Crystal & Symmetry & Method & Result \\
\hline
lanthanum silver manganese chloride (LaAg2MnCl8) & P-1 & r²SCAN+U+rVV10 & Mn local moment 3.83 μB \\
barium mercury nickel fluoride (BaHgNiF6) & P-31c & r²SCAN+U & Ni local moment 1.75 μB \\
barium cobalt arsenide (BaCo4As12) & Im-3 & r²SCAN & Co local moment 0.57 μB \\
rubidium strontium zinc fluoride (Rb2SrZn3F12) & R-3m & r²SCAN & Zn local moment 0.22 μB \\
K3Zn2O4 & C2/c & r²SCAN & Zn local moment 0.08 μB \\
NaAgPuCl6 & P-31c & r²SCAN+U & Ag local moment -0.03 μB; Pu local moment 3.91 μB \\
EuB8O11(OH)4 & P21 & r²SCAN & Eu local moment 6.81 μB \\
Rb2FePu3O12 & C2/m & r²SCAN & Fe local moment 3.70 μB \\